{"compound": "NiSbTe", "space_group": "P2₁3, no. 198", "method": "MACE-MPA-0 (machine-learned potential)", "formation energy from the elements [eV per atom]": -0.22}
{"compound": "MgPd₅Zn₂", "space_group": "I4/mmm, no. 139", "method": "PBEsol", "formation energy from the elements [eV per atom]": -0.56}
{"compound": "Nb₄B₇C", "space_group": "P-6m2, no. 187", "method": "HSE06", "formation energy from the elements [eV per atom]": -0.56}
{"compound": "InSbSe", "space_group": "Cm", "method": "r²SCAN+rVV10", "remark": "doubtful: it includes the strain energy of another functional's geometry", "formation energy from the elements [eV per atom]": -0.40}
{"compound": "K₂CdGeSeS₃", "space_group": "Cm, no. 8", "method": "r²SCAN", "formation energy from the elements [eV per atom]": -1.01}
{"compound": "AuCu₂", "space_group": "I4/mmm, no. 139", "method": "r²SCAN", "formation energy from the elements [eV per atom]": -0.02}
{"compound": "ordered Si₂.₅Ge₀.₅C₂", "space_group": "Imm2, no. 44", "method": "LDA", "formation energy from the elements [eV per atom]": 0.00}
{"compound": "Mg₈AuAl₂", "space_group": "Immm, no. 71", "method": "r²SCAN", "formation energy from the elements [eV per atom]": -0.12}
{"compound": "YIr4Ga6", "space_group": "I-42m", "method": "PET-OMAD-S (machine-learned potential)", "formation energy from the elements [eV per atom]": -0.55}
{"compound": "Ca6PdBi2", "space_group": "P-62m", "method": "PBEsol", "formation energy from the elements [eV per atom]": -0.67}
{"compound": "Mg₂ZnV₂O₈", "space_group": "C2/m, no. 12", "method": "RPA@r²SCAN", "formation energy from the elements [eV per atom]": -2.51}
{"compound": "NdY₃S₆", "space_group": "P2₁/m, no. 11", "method": "r²SCAN", "remark": "doubtful: it includes the strain energy of another functional's geometry", "formation energy from the elements [eV per atom]": -2.43}
{"compound": "CuV₂F₁₂", "space_group": "P-1, no. 2", "method": "BEEF-vdW", "remark": "doubtful: it includes the strain energy of another functional's geometry", "formation energy from the elements [eV per atom]": -2.52}
{"compound": "ordered ZrPtTe₁.₅Se₂.₅", "space_group": "Pm, no. 6", "method": "vdW-DF-cx", "remark": "doubtful: it includes the strain energy of another functional's geometry", "formation energy from the elements [eV per atom]": -0.77}
{"compound": "Ta₃IrRh₂", "space_group": "P4/mmm, no. 123", "method": "PBEsol", "formation energy from the elements [eV per atom]": -0.52}
{"compound": "SrPb₃O₄", "space_group": "Pm-3m, no. 221", "method": "SevenNet-0 (machine-learned potential)", "formation energy from the elements [eV per atom]": -1.43}
{"compound": "ordered MoTa₁.₅Nb₀.₅AlC₃", "space_group": "Pm, no. 6", "method": "BEEF-vdW", "remark": "doubtful: it includes the strain energy of another functional's geometry", "formation energy from the elements [eV per atom]": -0.23}
{"compound": "ordered LiSrAs₀.₇₅P₀.₂₅", "space_group": "Pm, no. 6", "method": "PET-OMAD-S (machine-learned potential)", "formation energy from the elements [eV per atom]": -1.04}
{"compound": "Ta₃Ir₂PdGaAl₂", "space_group": "Amm2, no. 38", "method": "PET-OMAD-S (machine-learned potential)", "formation energy from the elements [eV per atom]": -0.58}
{"compound": "W₂Mo₅CrN₈", "space_group": "P3m1, no. 156", "method": "optB86b-vdW", "remark": "doubtful: it includes the strain energy of another functional's geometry", "formation energy from the elements [eV per atom]": -0.57}
{"compound": "Ca2Sc3InO8", "space_group": "Cm", "method": "r²SCAN", "formation energy from the elements [eV per atom]": -3.32}
{"compound": "YCuOSe", "space_group": "P4/nmm, no. 129", "method": "r²SCAN", "formation energy from the elements [eV per atom]": -2.19}
{"compound": "Co₂Ni₃Si₁₀", "space_group": "Immm, no. 71", "method": "revTPSS", "remark": "doubtful: it includes the strain energy of another functional's geometry", "formation energy from the elements [eV per atom]": -0.52}
{"compound": "ordered ZrSnS₃.₅Se₀.₅", "space_group": "Pm, no. 6", "system": "ultrathin sheet, 1 layer", "method": "LDA", "remark": "doubtful: it includes the strain energy of another functional's geometry", "formation energy from the elements [eV per atom]": -0.94}
{"compound": "ZrNi₂Sn", "space_group": "P6₃/mmc, no. 194", "method": "LDA", "remark": "doubtful: it includes the strain energy of another functional's geometry", "formation energy from the elements [eV per atom]": -0.50}
{"compound": "dimolybdenum carbide", "space_group": "Pnnm, no. 58", "method": "HSE06", "remark": "doubtful: it includes the strain energy of another functional's geometry", "formation energy from the elements [eV per atom]": -0.14, "lab value": "Mo2C (hexagonal, P63/mmc): formation enthalpy -11 kcal/mol"}
{"compound": "Nb₃WCN₃", "space_group": "P3m1, no. 156", "method": "r²SCAN+D3(BJ)-ATM", "formation energy from the elements [eV per atom]": -1.04}
{"compound": "W2Mo3S4Se6", "space_group": "Cm", "system": "sheet, 1 layer", "method": "PET-OMat-S+D3(BJ) (machine-learned potential)", "formation energy from the elements [eV per atom]": -0.68}
{"compound": "tristrontium dibismuthide", "space_group": "R-3c, no. 167", "method": "PBEsol+D3(BJ)", "remark": "doubtful: it includes the strain energy of another functional's geometry", "formation energy from the elements [eV per atom]": -0.79}
{"compound": "Nb2CSb", "space_group": "R-3m", "method": "PET-MAD-S 1.6 (machine-learned potential)", "formation energy from the elements [eV per atom]": -0.49}
{"compound": "Sn3Ge2", "space_group": "Imm2", "method": "N12", "remark": "doubtful: it includes the strain energy of another functional's geometry", "formation energy from the elements [eV per atom]": 0.05}
{"compound": "AsP", "space_group": "C2/m", "system": "sheet, 1 layer", "method": "PBEsol", "remark": "doubtful: it includes the strain energy of another functional's geometry", "formation energy from the elements [eV per atom]": 0.13}